DFT results

According to HISS, a 2D slab of boron monoselenide (parallel-stacked bilayer, Se on top of Se) has an ionization potential (IP) of 6.4 eV.